DFT results

crystal & system & functional & remark & result \\
\hline
freestanding (001)-oriented Hf0.5Zr0.5O2 thin film 6 cation layers thick, cut from the ferroelectric orthorhombic Pca2_1 phase & polar axis c, Hf and Zr in alternate planes, with 1 × (O²⁻ added on the positive face and O²⁻ taken off on the negative face) per 26 Å² cell, faces named by its polarization as cut & LDA on r2SCAN+rVV10 geometries & not checked against measurements; the film left that phase as it relaxed, and what it became depends on the search; rough, as the bare film leaves this phase & per-pair energy of adding charges to the surfaces of the bare film (negative means energetically favourable) -0.568 eV \\
freestanding (001)-oriented ZrO2 thin film 6 cation layers thick, cut from the ferroelectric orthorhombic Pca2_1 phase & polar axis [001], 2 × (O → NH) per side per 27 Å², surfaces named by the polarization before relaxation & PBEsol on r2SCAN+rVV10 geometries & not checked against measurements; the film left that phase as it relaxed, and what it became depends on the search; rough, as the bare film leaves this phase & substitution energy relative to the clean slab, per O replaced by NH, with NH3 as reactant and H2O as by-product (negative if exothermic) 0.955 eV \\